At the a dielectric-dependent hybrid + spin-orbit coupling level, Ba0.5Pb0.5HfO3/PbZr0.5Ti0.5O3 on PbZr0.5Ti0.5O3(001) (remark: this method failed a lab check: barrier for electrons) shows a conduction band offset of the second layer with respect to the first layer of -0.388 eV.

At the HSE06 + spin-orbit coupling level, the InAlP (In fraction 0.1875)/GaAsSb (Sb fraction 0.375) heterojunction (substrate: GaAs(001)) shows a conduction band offset of the second layer with respect to the first layer of 0.256 eV, a valence band offset of the first layer with respect to the second layer of -1.436 eV, a calculated energy gap of the first layer of 2.039 eV and a calculated energy gap of the second layer of 0.859 eV.

According to a dielectric-dependent hybrid + spin-orbit coupling, Ba0.5Sr0.5Hf0.75Sn0.25O3/Ba0.5Sr0.5HfO3 on Ba0.5Sr0.5HfO3(001) (remark: this method failed a lab check: barrier for electrons) has a conduction band offset of the second layer with respect to the first layer of -0.332 eV.

According to HSE06 + spin-orbit coupling, the HgMgS (Hg fraction 0.3125)/GaAs heterojunction (substrate: GaAs(110)) (remark: this method failed a lab check: barrier for electrons) has a conduction band offset of the second layer with respect to the first layer of 0.308 eV.

According to HSE06 + spin-orbit coupling, Hg0.5625Zn0.1875Cd0.25Te/Hg0.0625Cd0.4375Mg0.5Te on Zn0.0625Mg0.9375Te(001) has a conduction band offset of the second layer with respect to the first layer of 0.993 eV, a valence band offset of the first layer with respect to the second layer of 0.550 eV, a calculated energy gap of the first layer of 0.405 eV and a calculated energy gap of the second layer of 1.948 eV.

According to HSE06 + spin-orbit coupling, the HgCdS (Hg fraction 0.0625)/ZnSTe (Te fraction 0.375) heterojunction (substrate: GaAs(001)) has a conduction band offset of the second layer with respect to the first layer of 1.068 eV, a valence band offset of the first layer with respect to the second layer of -0.953 eV, a calculated energy gap of the first layer of 1.915 eV and a calculated energy gap of the second layer of 2.030 eV.

At the HSE06 + spin-orbit coupling level, the CdTe/Hg$_{0.25}$Cd$_{0.75}$S$_{0.0625}$Te$_{0.9375}$ heterojunction (substrate: CdTe(001)) shows a conduction band offset of the second layer with respect to the first layer of -0.405 eV, a valence band offset of the first layer with respect to the second layer of -0.117 eV, a calculated energy gap of the first layer of 1.266 eV and a calculated energy gap of the second layer of 0.745 eV.

According to HSE06 + spin-orbit coupling, the GaAs/AlAsP (P fraction 0.1875) heterojunction (substrate: GaAs(110)) has a conduction band offset of the second layer with respect to the first layer of 0.024 eV, a valence band offset of the first layer with respect to the second layer of 0.658 eV, a calculated energy gap of the first layer of 1.304 eV and a calculated energy gap of the second layer of 1.986 eV.

According to HSE06 + spin-orbit coupling, the Cd$_{0.0625}$Mg$_{0.9375}$S$_{0.5625}$Se$_{0.125}$Te$_{0.3125}$/Zn$_{0.6875}$Cd$_{0.3125}$Se$_{0.8125}$Te$_{0.1875}$ heterojunction (substrate: InP(001)) has a conduction band offset of the second layer with respect to the first layer of -0.681 eV, a valence band offset of the first layer with respect to the second layer of -0.374 eV, a calculated energy gap of the first layer of 2.728 eV and a calculated energy gap of the second layer of 1.674 eV.

At the a dielectric-dependent hybrid + spin-orbit coupling level, the β-Al$_{1.5}$In$_{0.25}$Ga$_{0.25}$O$_3$/β-(Al$_{0.375}$Ga$_{0.625}$)$_2$O$_3$ heterojunction (substrate: β-Al$_{1.5}$In$_{0.25}$Ga$_{0.25}$O$_3$(010)) shows a conduction band offset of the second layer with respect to the first layer of -0.161 eV, a calculated energy gap of the first layer of 6.358 eV and a calculated energy gap of the second layer of 5.982 eV.

According to HSE06 + spin-orbit coupling, the AlAsSb (Sb fraction 0.375)/In$_{0.875}$Al$_{0.125}$As$_{0.75}$P$_{0.25}$ heterojunction (substrate: InP(001)) has a conduction band offset of the second layer with respect to the first layer of -0.703 eV, a valence band offset of the first layer with respect to the second layer of 0.018 eV, a calculated energy gap of the first layer of 1.523 eV and a calculated energy gap of the second layer of 0.838 eV.

At the HSE06 + spin-orbit coupling level, the ZnO/MgZnO (Mg fraction 0.125) heterojunction (substrate: In$_{0.125}$Ga$_{0.875}$N(0001)) shows a conduction band offset of the second layer with respect to the first layer of 0.168 eV, a calculated energy gap of the first layer of 2.471 eV and a calculated energy gap of the second layer of 2.742 eV.

According to a dielectric-dependent hybrid + spin-orbit coupling, the PbHf$_{0.75}$Ti$_{0.25}$O$_3$/SrSnO$_3$ heterojunction (substrate: KTaO$_3$(001)) (remark: this method failed a lab check: barrier for electrons) has a conduction band offset of the second layer with respect to the first layer of -0.059 eV.

At the HSE06 + spin-orbit coupling level, the CdTe/CdMgTe (Cd fraction 0.8125) heterojunction (substrate: CdTe(110)) shows a conduction band offset of the second layer with respect to the first layer of 0.164 eV, a valence band offset of the first layer with respect to the second layer of 0.120 eV, a calculated energy gap of the first layer of 1.266 eV and a calculated energy gap of the second layer of 1.551 eV.

According to a dielectric-dependent hybrid + spin-orbit coupling, LaAl0.5Sc0.5O3/La0.5Y0.5Al0.5Sc0.5O3 on La0.5Y0.5Al0.5Sc0.5O3(001) (remark: this method failed a lab check: barrier for electrons) has a conduction band offset of the second layer with respect to the first layer of 0.148 eV.

According to HSE06 + spin-orbit coupling, the GaAs/AlAsP (P fraction 0.3125) heterojunction (substrate: GaAs(110)) has a conduction band offset of the second layer with respect to the first layer of -0.008 eV, a valence band offset of the first layer with respect to the second layer of 0.686 eV, a calculated energy gap of the first layer of 1.304 eV and a calculated energy gap of the second layer of 1.983 eV.

According to HSE06 + spin-orbit coupling, ZnSe/ZnS0.625Te0.375 on ZnSe(001) has a conduction band offset of the second layer with respect to the first layer of 0.138 eV, a valence band offset of the first layer with respect to the second layer of -0.431 eV, a calculated energy gap of the first layer of 2.323 eV and a calculated energy gap of the second layer of 2.031 eV.

According to a dielectric-dependent hybrid + spin-orbit coupling, the BaHf$_{0.5}$Ti$_{0.5}$O$_3$/SrZrO$_3$ heterojunction (substrate: SrZrO$_3$(001)) (remark: this method failed a lab check: barrier for electrons) has a conduction band offset of the second layer with respect to the first layer of 1.253 eV.

According to a dielectric-dependent hybrid + spin-orbit coupling, the LaScO$_3$/Ba$_{0.5}$Ca$_{0.5}$SnO$_3$ heterojunction (substrate: LaScO$_3$(001)) (remark: this method failed a lab check: barrier for electrons) has a conduction band offset of the second layer with respect to the first layer of -2.882 eV.

At the HSE06 + spin-orbit coupling level, the ZnCdSe (Zn fraction 0.5)/Hg$_{0.1875}$Cd$_{0.8125}$S$_{0.875}$Se$_{0.125}$ heterojunction (substrate: InP(110)) shows a conduction band offset of the second layer with respect to the first layer of -0.443 eV, a valence band offset of the first layer with respect to the second layer of 0.313 eV, a calculated energy gap of the first layer of 1.748 eV and a calculated energy gap of the second layer of 1.618 eV.

According to HSE06 + spin-orbit coupling, the In$_{0.875}$Al$_{0.125}$As$_{0.5625}$Sb$_{0.4375}$/In$_{0.5625}$Al$_{0.4375}$As$_{0.375}$Sb$_{0.625}$ heterojunction (substrate: GaSb(001)) has a conduction band offset of the second layer with respect to the first layer of 0.533 eV, a valence band offset of the first layer with respect to the second layer of 0.058 eV, a calculated energy gap of the first layer of 0.274 eV and a calculated energy gap of the second layer of 0.865 eV.

According to HSE06 + spin-orbit coupling, the In$_{0.25}$Ga$_{0.75}$As$_{0.4375}$P$_{0.5625}$/AlAsP (P fraction 0.0625) heterojunction (substrate: GaAs(001)) has a conduction band offset of the second layer with respect to the first layer of 0.016 eV, a valence band offset of the first layer with respect to the second layer of 0.372 eV, a calculated energy gap of the first layer of 1.598 eV and a calculated energy gap of the second layer of 1.987 eV.

According to HSE06 + spin-orbit coupling, the InP/Hg$_{0.3125}$Cd$_{0.6875}$S$_{0.5625}$Se$_{0.4375}$ heterojunction (substrate: InP(110)) (remark: this method failed a lab check: barrier for electrons) has a conduction band offset of the second layer with respect to the first layer of -0.553 eV.

At the a dielectric-dependent hybrid + spin-orbit coupling level, the NaTaO$_3$/PbGeO$_3$ heterojunction (substrate: LaAlO$_3$(001)) (remark: this method failed a lab check: barrier for electrons) shows a conduction band offset of the second layer with respect to the first layer of -2.219 eV.

In the lab, the interface of GaAs with In0.5Al0.5P shows a conduction band offset of 0.31 eV (In0.5Al0.5P's edge is the higher) and a valence band offset of 0.62 eV (GaAs's edge is the higher). According to HSE06 + spin-orbit coupling, In0.5Al0.5P/GaAs on GaAs(001) has a conduction band offset of the second layer with respect to the first layer of -0.136 eV, a valence band offset of the first layer with respect to the second layer of -0.759 eV, a calculated energy gap of the first layer of 2.199 eV and a calculated energy gap of the second layer of 1.304 eV.

At the HSE06 + spin-orbit coupling level, the GaAs$_{0.1875}$P$_{0.5}$Sb$_{0.3125}$/InGaP (In fraction 0.625) heterojunction (substrate: GaAs(001)) shows a conduction band offset of the second layer with respect to the first layer of -0.310 eV, a valence band offset of the first layer with respect to the second layer of 0.574 eV, a calculated energy gap of the first layer of 1.481 eV and a calculated energy gap of the second layer of 1.745 eV.

According to HSE06 + spin-orbit coupling, the GaSb/Al$_{0.625}$Ga$_{0.375}$As$_{0.1875}$Sb$_{0.8125}$ heterojunction (substrate: GaSb(001)) has a conduction band offset of the second layer with respect to the first layer of 0.368 eV, a valence band offset of the first layer with respect to the second layer of 0.351 eV, a calculated energy gap of the first layer of 0.589 eV and a calculated energy gap of the second layer of 1.308 eV.

At the HSE06 + spin-orbit coupling level, the AlAsP (P fraction 0.5)/In$_{0.0625}$Ga$_{0.9375}$As$_{0.4375}$P$_{0.5625}$ heterojunction (substrate: GaAs$_{0.25}$P$_{0.75}$(001)) shows a conduction band offset of the second layer with respect to the first layer of 0.541 eV, a valence band offset of the first layer with respect to the second layer of -0.579 eV, a calculated energy gap of the first layer of 1.944 eV and a calculated energy gap of the second layer of 1.907 eV.

According to HSE06 + spin-orbit coupling, In0.625Al0.375P/Zn0.375Cd0.625S on Ge(110) (remark: this method failed a lab check: barrier for electrons) has a conduction band offset of the second layer with respect to the first layer of -0.551 eV.

At the HSE06 + spin-orbit coupling level, In0.3125Al0.0625Ga0.625As0.625P0.375/GaAs0.1875P0.625Sb0.1875 on GaAs(001) shows a conduction band offset of the second layer with respect to the first layer of 0.299 eV, a valence band offset of the first layer with respect to the second layer of -0.110 eV, a calculated energy gap of the first layer of 1.402 eV and a calculated energy gap of the second layer of 1.591 eV.

According to HSE06 + spin-orbit coupling, the In$_{0.375}$Ga$_{0.625}$As$_{0.5625}$Sb$_{0.4375}$/InAsSb (Sb fraction 0.1875) heterojunction (substrate: InAs$_{0.8125}$P$_{0.1875}$(001)) has a conduction band offset of the second layer with respect to the first layer of -0.316 eV, a valence band offset of the first layer with respect to the second layer of 0.100 eV, a calculated energy gap of the first layer of 0.329 eV and a calculated energy gap of the second layer of 0.112 eV.

At the HSE06 + spin-orbit coupling level, Ge0.9375Sn0.0625/GaAs on GaAs(110) (remark: this method failed a lab check: barrier for electrons) shows a conduction band offset of the second layer with respect to the first layer of 0.096 eV.